Calculated properties

We ran GGA-PBEsol on a neutral Cu interstitial in Sc4ZrCu (P4/mmm) (24-atom cell, from the pure elements) and found that its energy of formation is 0.70 eV.

When Vac_{P}^0 (site 1 of 4) in Al8P5Sb3 (Amm2, orthorhombic) (relative to the pure elements, supercell of 32 atoms) is calculated with GGA-PBEsol (remark: doubtful), the energy of formation is 3.88 eV.

When a neutral H interstitial in La2Pd3AlSi4 (P-4m2) (40-atom cell, from the pure elements) is calculated with r²SCAN, the energy of formation is 0.55 eV.

When a neutral Na-on-Sc antisite in Cs2NaScH6 (Fm-3m) (40-atom cell, from the pure elements) is calculated with SCAN+rVV10, the energy of formation is 6.10 eV.

When Vac_{Ca}^0 in CaY2AlO (P4/mmm, tetragonal) (relative to the pure elements, supercell of 30 atoms) is calculated with SevenNet-0 (machine-learned potential), the energy of formation is 0.90 eV.

We ran TM on Vac_{In}^0 (site 1 of 2) in La2YIn3Te6 (C2/m, monoclinic) (relative to the pure elements, supercell of 36 atoms) (remark: doubtful: it includes the strain energy of another functional's geometry) and found that its energy of formation is 0.32 eV.

When Sn_{i}^0 in InAuNiSn (P3m1, trigonal) (relative to the pure elements, supercell of 36 atoms) is calculated with HSE (remark: doubtful: it includes the strain energy of another functional's geometry), the energy of formation is 1.00 eV.

When a neutral Ge-on-Si antisite (next to 4 Sn) in Sn2Ge5Si5 (P-4m2) (48-atom cell, from the pure elements) is calculated with GGA-PBEsol, the energy of formation is -0.14 eV.

We ran GGA-PBEsol on Vac_{S}^0 (next to 3 Cd and 1 Mg) in Mg2Cd4S3Se3 (P3m1, trigonal) (relative to the pure elements, supercell of 36 atoms) and found that its energy of formation is 3.19 eV.

We ran PET-MAD-S 1.6 (machine-learned potential) on Vac_{Ba}^0 in BaCuBi (P63/mmc, hexagonal) (relative to the pure elements, supercell of 24 atoms) and found that its energy of formation is 3.66 eV.

We ran r²SCAN on Au_{Al}^0 in HfAuAl (F-43m, cubic) (relative to the pure elements, supercell of 48 atoms) (remark: doubtful) and found that its energy of formation is 1.42 eV.

We ran rVV10 on Cl_{Tc}^0 in TcF2Cl2 (Cmmm, orthorhombic) (relative to the pure elements, supercell of 30 atoms) and found that its energy of formation is 4.87 eV.

We ran MACE-MPA-0 (machine-learned potential) on a neutral Mg-on-Al antisite in Mg3RhAl3Si2 (P31m) (54-atom cell, from the pure elements) and found that its energy of formation is 0.47 eV.

We ran r²SCAN on Vac_{P}^0 (site 2 of 3) in Y8P4Se3 (C2/m, monoclinic) (relative to the pure elements, supercell of 30 atoms) and found that its energy of formation is 4.40 eV.

When Vac_{Se}^0 in PdTeSe (P21/m, monoclinic) (relative to the pure elements, supercell of 48 atoms) is calculated with PET-OMat-S (machine-learned potential), the energy of formation is 0.92 eV.

When Vac_{O}^0 (site 1 of 4) in In3GeO6 (Cmc21, orthorhombic) (relative to the pure elements, supercell of 40 atoms) is calculated with GGA-PBEsol, the energy of formation is 2.90 eV.

We ran r²SCAN on Al_{Ge}^0 in BaLaAl2Ge2 (P-3m1, trigonal) (relative to the pure elements, supercell of 54 atoms) and found that its energy of formation is 0.70 eV.

When Ba_{Pt}^0 (6-fold site) in Ba3Pt7Sn2 (C2/m, monoclinic) (relative to the pure elements, supercell of 36 atoms) is calculated with GGA-PBEsol, the energy of formation is 2.02 eV.

We ran GGA-PBEsol on Vac_{Se}^0 (site 2 of 3) in Ba2Se3S (P1, triclinic) (relative to the pure elements, supercell of 36 atoms) and found that its energy of formation is 0.67 eV.

When Vac_{S}^0 (site 2 of 2) in Cd5S3Se2 (Immm, orthorhombic) (relative to the pure elements, supercell of 30 atoms) is calculated with r2SCAN-L (remark: doubtful: it includes the strain energy of another functional's geometry), the energy of formation is 2.63 eV.

When a neutral Zn vacancy in W2Rh3Zn (P4/mmm) (24-atom cell, from the pure elements) is calculated with SOGGA (remark: doubtful: it includes the strain energy of another functional's geometry), the energy of formation is 2.80 eV.

When a neutral O vacancy (site 5 of 5) in K2N2O5 (P1) (54-atom cell, from the pure elements) is calculated with BLYP+D3 (remark: doubtful: it includes the strain energy of another functional's geometry), the energy of formation is 2.57 eV.

We ran HSE on a neutral Pt vacancy in ZrIr2Pt (P4/mmm) (32-atom cell, from the pure elements) (remark: doubtful: it includes the strain energy of another functional's geometry) and found that its energy of formation is 4.17 eV.

When Vac_{Ni}^0 (next to 8 Co and 4 Ni) in Co4Ni3Ag (P2/m, monoclinic) (relative to the pure elements, supercell of 32 atoms) is calculated with MACE-MPA-0 (machine-learned potential), the energy of formation is 1.79 eV.